{"formula": "H_i in a-In-W-Zn-O (In:W:Zn = 3:1:2)", "case": "structure 5, 155 atoms per cell", "xc": "r2SCAN + transition-state theory", "remark": "a learned potential made the glass; the activation energy is too high, to judge by measurements on In-Ga-Zn oxides", "effective activation energy of defect diffusion, charge state +1, 100 to 400 °C [eV]": 1.19, "log10 D0 (cm²/s), q = +1, 100–400 °C": -1.9}
{"formula": "interstitial H in amorphous Sn-Zn oxide (Sn:Zn = 1:1)", "case": "155-atom sample no. 3", "xc": "HSE06 + transition-state theory with r2SCAN prefactors", "remark": "a learned potential made the glass; the activation energy is too high, to judge by measurements on In-Ga-Zn oxides", "effective activation energy of defect diffusion, charge state +1, 100 to 400 °C [eV]": 1.01, "log10 D0 (cm²/s), q = +1, 100–400 °C": -2.3}
{"formula": "interstitial H in amorphous In-Ga-Zn oxide (In:Ga:Zn = 10:1:1)", "case": "177-atom sample no. 2", "xc": "HSE06 + transition-state theory with r2SCAN prefactors", "remark": "a learned potential made the glass; the activation energy is too high, to judge by measurements", "effective activation energy of defect diffusion, charge state +1, 100 to 400 °C [eV]": 1.36, "log10 D0 (cm²/s), q = +1, 100–400 °C": -1.2}
{"formula": "vacant O site in amorphous In2O3", "case": "structure 2, 180 atoms per cell", "xc": "HSE06 (relaxed in HSE06) + transition-state theory with r2SCAN prefactors", "remark": "a learned potential made the glass; not checked against measurements; corrected for the glass's own relaxation", "effective activation energy of defect diffusion, charge state +2, 100 to 400 °C [eV]": 1.30, "log10 D0 (cm²/s), q = +2, 100–400 °C": -0.6}
{"formula": "interstitial H in amorphous In-Ga-Sn oxide (In:Ga:Sn = 4:1:1)", "case": "155-atom sample no. 4", "xc": "DD-PBE0 + transition-state theory with r2SCAN prefactors", "remark": "a learned potential made the glass; the activation energy is too high, to judge by measurements on In-Ga-Zn oxides", "effective activation energy of defect diffusion, charge state +1, 100 to 400 °C [eV]": 1.50, "log10 D0 (cm²/s), q = +1, 100–400 °C": -0.7}
{"formula": "H_i defect in amorphous In-W oxide, cation ratio In:W = 14:1", "case": "structure 2, 156 atoms per cell", "xc": "HISS + transition-state theory with r2SCAN prefactors", "remark": "a learned potential made the glass; the activation energy is too high, to judge by measurements on In-Ga-Zn oxides", "effective activation energy of defect diffusion, charge state +1, 100 to 400 °C [eV]": 1.10, "log10 D0 (cm²/s), q = +1, 100–400 °C": -0.9}